{"compound": "MoO2Br2/H2O thermal ALD process for Mo on Mo(321)", "system": "doses: 10 Pa for 2 s then 100 Pa for 10 s, with 5 s purges", "method": "a mean-field microkinetic model on r2SCAN+rVV10//rev-vdW-DF2 (worse than guessing on published processes)", "remark": "this model missed its lab check; every site acts as a step edge in the model; saturation is unsure, as dense layers rebuild the surface; no growth of Mo, with solid MoO2 favoured; that may be false, as this functional puts deposition too far uphill", "net growth per cycle (GPC) of Mo at 100 °C [atoms/nm²]": 0.00, "net growth per cycle (GPC) of Mo at 200 °C [atoms/nm²]": 0.00, "net growth per cycle (GPC) of Mo at 300 °C [atoms/nm²]": 0.00, "net growth per cycle (GPC) of Mo at 400 °C [atoms/nm²]": 0.00}